Calculated properties

NaSc6N2 [P-3m1]
functional: r2SCAN
remark: the magnetic order is undecided
net magnetic moment μ: 0.16 μ_B/atom

Ba2HgO3 [Immm]
functional: r2SCAN
net magnetic moment μ: 0.00 μ_B/atom